DFT results

Formula  Space group  Functional  Remark  B/G  Longitudinal sound velocity [km/s]  Shear wave velocity [km/s]  Average speed of sound [km/s]  Θ$_D$ [K]  Minimum phonon thermal conductivity [W/(m·K)]
potassium Kurrol's salt (KPO$_3$)  -  r2SCAN  -  1.84  4.57  2.57  2.86  336  0.84
monoclinic In$_2$Rh$_3$O$_8$  C2/m, #12  r2SCAN  -  3.58  5.75  2.60  2.93  382  1.2
ScPt6Sb  P4/mmm  r2SCAN  metallic, and in good metals electrons carry most of the heat  3.37  4.17  1.92  2.17  255  0.70
orthorhombic Ca$_3$MgGa$_3$  Cmcm, #63  r2SCAN  metallic, and in good metals electrons carry most of the heat  1.69  4.75  2.73  3.03  306  0.65
tetragonal La$_2$IrPt$_3$Ga$_4$  P$\bar{4}$m2, #115  r2SCAN  metallic, and in good metals electrons carry most of the heat  3.76  3.98  1.76  1.99  221  0.58
orthorhombic Ag$_2$NiF$_4$  Pbam, #55  r2SCAN+U  -  3.53  3.98  1.80  2.03  258  0.77
cubic Gd$_3$Au$_3$Sb$_4$  I$\bar{4}$3d, #220  r2SCAN+rVV10  -  1.97  3.75  2.07  2.30  237  0.52
shandite Ni$_3$Pb$_2$S$_2$  -  r2SCAN  metallic, and in good metals electrons carry most of the heat  2.51  3.47  1.77  1.98  226  0.57